MACE-MPA-0 (machine-learned potential) run on Br2Cl4CsRbRu (space group I-4m2, No. 119) finished: compression modulus = 8 GPa